Computed values

With r²SCAN, we obtain for intermetallic MnPtGa (P-6m2, no. 187) a states at the Fermi level per eV per atom of its element (Mn 3d) of 0.33, a states at the Fermi level per eV per atom of its element (Pt 5d) of 0.27, a states at the Fermi level per eV per atom of its element (Ga 4s) of 0.068 and a states at the Fermi level per eV per atom of its element (Ga 4p) of 0.30.

Calculations on K2TlInBr4 (P2/m) with r2SCAN+rVV10 shifted to the HSE06 gap yield an onset of direct absorption at 1 per μm of 3.68 eV, a theoretical onset above band gap of 0.14 eV, an onset of direct absorption at 10 per μm of 4.18 eV, a direct absorption at 589 nm of 0.00 per μm and an efficiency of an ideal solar cell 0.5 μm thick by direct absorption of 0.7 %.

With r2SCAN+U, we obtain for lanthanum nickel rhenium oxide (La5NiRe3O16) (P-1, no. 2) a shear modulus of 62.0 GPa, a Young's modulus of 164 GPa, a Poisson ratio of 0.32, a density of 8.09 g/cm³, a hydrostatic bulk modulus of 152 GPa and a universal anisotropy index of 0.28.

Calculations on rubidium silver fluoride (Rb2AgF6) (I4/mmm, no. 139) with r²SCAN yield a net magnetic moment of 0.00 μB/atom.